First-principles data

We ran DFT-HSE06 on triclinic Ga6In6AsP2Sb9 [P1] (remark: doubtful: it includes the strain energy of another functional's geometry) and found that its ΔH_mix relative to In2Ga2AsSb3 (Cm) and In2Ga2PSb3 (Cm) is -0.307 meV/atom.